## rock-salt LaO [Fm-3m]
r2SCAN results
relative spread of the superconducting gap over the Fermi surface (r2SCAN, with any SOC correction): 22 %
intrinsic London penetration depth from r²SCAN, with any correction for spin-orbit coupling: 43 nm
intrinsic coherence length ξ<sub>0</sub>: 35 nm
λ⟨ω²⟩ (r2SCAN, with any SOC correction): 444 meV²
Allen-Dynes logarithmic average frequency ω<sub>ln</sub> (r2SCAN, any SOC correction included): 15.1 meV

## Sc<sub>3</sub>GaN<sub>2</sub> (scandium gallium nitride) [P6<sub>3</sub>/mmc]
r2SCAN results
relative spread of the superconducting gap over the Fermi surface (r2SCAN, with any SOC correction): 201 %
intrinsic London penetration depth: 72 nm
clean-limit coherence length (r2SCAN, with any SOC correction): 54 nm
λ⟨ω²⟩ (r2SCAN, with any SOC correction): 365 meV²
Allen-Dynes logarithmic average frequency ω<sub>ln</sub> (r2SCAN, any SOC correction included): 6.6 meV

## intermetallic Li<sub>3</sub>YIn<sub>4</sub> [R-3m]
r2SCAN results
relative spread of the superconducting gap over the Fermi surface (r2SCAN, with any SOC correction): 28 %
intrinsic London penetration depth from r²SCAN, with any correction for spin-orbit coupling: 60 nm
clean-limit coherence length (r2SCAN, with any SOC correction): 105 nm
λ⟨ω²⟩ (r2SCAN, with any SOC correction): 129 meV²
Allen-Dynes logarithmic average frequency ω<sub>ln</sub> (r2SCAN, any SOC correction included): 4.1 meV

## ZrTiN<sub>2</sub> (zirconium titanium nitride) [R-3m]
r2SCAN results
relative spread of the superconducting gap over the Fermi surface (r2SCAN, with any SOC correction): 39 %
intrinsic London penetration depth from r²SCAN, with any correction for spin-orbit coupling: 36 nm
clean-limit coherence length (r2SCAN, with any SOC correction): 43 nm
λ⟨ω²⟩ (r2SCAN, with any SOC correction): 1182 meV²
Allen-Dynes logarithmic average frequency ω<sub>ln</sub> (r2SCAN, any SOC correction included): 29.7 meV

## Er<sub>2</sub>NiS (erbium nickel sulfide) [Cmcm]
r2SCAN results
relative spread of the superconducting gap over the Fermi surface (r2SCAN, with any SOC correction): 105 %
intrinsic London penetration depth from r²SCAN, with any correction for spin-orbit coupling: 76 nm
clean-limit coherence length (r2SCAN, with any SOC correction): 217 nm
λ⟨ω²⟩ (r2SCAN, with any SOC correction): 105 meV²
ω<sub>ln</sub>: 10.5 meV

## V<sub>3</sub>N<sub>2</sub> (vanadium nitride) [R-3c]
r2SCAN results
relative spread of the superconducting gap over the Fermi surface (r2SCAN, with any SOC correction): 26 %
intrinsic London penetration depth from r²SCAN, with any correction for spin-orbit coupling: 76 nm
clean-limit coherence length (r2SCAN, with any SOC correction): 19 nm
λ⟨ω²⟩ (r2SCAN, with any SOC correction): 1159 meV²
ω<sub>ln</sub>: 32.0 meV

## Sr2RhGe [R3m]
r2SCAN results
relative spread of the superconducting gap over the Fermi surface (r2SCAN, with any SOC correction): 166 %
intrinsic London penetration depth from r²SCAN, with any correction for spin-orbit coupling: 59 nm
clean-limit coherence length (r2SCAN, with any SOC correction): 718 nm
λ⟨ω²⟩ (r2SCAN, with any SOC correction): 78 meV²
Allen-Dynes logarithmic average frequency ω<sub>ln</sub> (r2SCAN, any SOC correction included): 9.7 meV

## ScZr<sub>5</sub>N<sub>4</sub> (scandium zirconium nitride) [C2/m]
r2SCAN results
relative spread of the superconducting gap over the Fermi surface (r2SCAN, with any SOC correction): 50 %
intrinsic London penetration depth from r²SCAN, with any correction for spin-orbit coupling: 76 nm
clean-limit coherence length (r2SCAN, with any SOC correction): 191 nm
λ⟨ω²⟩ (r2SCAN, with any SOC correction): 615 meV²
Allen-Dynes logarithmic average frequency ω<sub>ln</sub> (r2SCAN, any SOC correction included): 25.7 meV

## Ti6O [P-31c]
r2SCAN results
relative spread of the superconducting gap over the Fermi surface (r2SCAN, with any SOC correction): 122 %
intrinsic London penetration depth from r²SCAN, with any correction for spin-orbit coupling: 110 nm
clean-limit coherence length (r2SCAN, with any SOC correction): 228 nm
λ⟨ω²⟩ (r2SCAN, with any SOC correction): 236 meV²
Allen-Dynes logarithmic average frequency ω<sub>ln</sub> (r2SCAN, any SOC correction included): 16.4 meV

## intermetallic Y<sub>3</sub>Pd<sub>2</sub> [R-3]
r2SCAN results
relative spread of the superconducting gap over the Fermi surface (r2SCAN, with any SOC correction): 20 %
intrinsic London penetration depth from r²SCAN, with any correction for spin-orbit coupling: 137 nm
clean-limit coherence length (r2SCAN, with any SOC correction): 66 nm
λ⟨ω²⟩ (r2SCAN, with any SOC correction): 77 meV²
ω<sub>ln</sub>: 7.6 meV

## Sc<sub>3</sub>AlN<sub>2</sub> (scandium aluminum nitride) [P6<sub>3</sub>/mmc]
r2SCAN results
relative spread of the superconducting gap over the Fermi surface (r2SCAN, with any SOC correction): 233 %
intrinsic London penetration depth from r²SCAN, with any correction for spin-orbit coupling: 61 nm
clean-limit coherence length (r2SCAN, with any SOC correction): 433 nm
λ⟨ω²⟩ (r2SCAN, with any SOC correction): 396 meV²
ω<sub>ln</sub>: 19.1 meV

## Ti<sub>2</sub>InN (titanium indium nitride) [P6<sub>3</sub>/mmc]
r2SCAN results
relative spread of the superconducting gap over the Fermi surface (r2SCAN, with any SOC correction): 119 %
intrinsic London penetration depth from r²SCAN, with any correction for spin-orbit coupling: 70 nm
clean-limit coherence length (r2SCAN, with any SOC correction): 327 nm
λ⟨ω²⟩ (r2SCAN, with any SOC correction): 537 meV²
ω<sub>ln</sub>: 27.7 meV